Calculated properties

DFT-PBEsol run on Ba2Pb2P2O [I4/mmm] finished: lowest zone-center optical phonon frequency (negative if imaginary) = -56.59 cm⁻¹
PET-MAD-S 1.6+D3(BJ) (machine-learned potential) run on LaHBrI [R3m] finished: lowest zone-center optical phonon frequency (negative if imaginary) = 76.05 cm⁻¹
DFT-PBEsol run on Zr₂MoC₂N [P-3m1] finished: lowest zone-center optical phonon frequency (negative if imaginary) = 145.1 cm⁻¹
DFT-PBEsol run on Fe4HfSi3 [P4/mmm] finished: lowest zone-center optical phonon frequency (negative if imaginary) = 178.8 cm⁻¹
DFT-PBEsol run on BaCaFe [P2₁/m] finished: lowest zone-center optical phonon frequency (negative if imaginary) = 46.48 cm⁻¹
PET-OMat-S (machine-learned potential) run on GaAl3As3Sb [Cm] finished: lowest zone-center optical phonon frequency (negative if imaginary) = 55.29 cm⁻¹
DFT-r2SCAN run on L12 VPt₃, +2% axial strain along [111] at fixed cross-section finished: lowest zone-center optical phonon frequency (negative if imaginary) = 104.9 cm⁻¹
DFT-PBEsol run on Ta₆O [C2/m], +1.2% isotropic strain within the (001) plane finished: lowest zone-center optical phonon frequency (negative if imaginary) = 97.30 cm⁻¹
DFT-r2SCAN run on LuBiO₄ [C2/c], using the ScBiO₄ cell parameters finished: lowest zone-center optical phonon frequency (negative if imaginary) = 91.38 cm⁻¹
DFT-r2SCAN run on Ga₃AlAs₂Sb₂ [P3m1], -1% isotropic strain within the (11-20) plane finished: lowest zone-center optical phonon frequency (negative if imaginary) = 38.47 cm⁻¹
DFT-HSE06 run on Ir7Sn [Fm-3m] finished: lowest zone-center optical phonon frequency (negative if imaginary) = 98.62 cm⁻¹
PET-OMAD-S+D3(BJ) (machine-learned potential) run on In₂Se₅S [P1], uniaxial strain ∥ [001]: +2% finished: lowest zone-center optical phonon frequency (negative if imaginary) = 36.26 cm⁻¹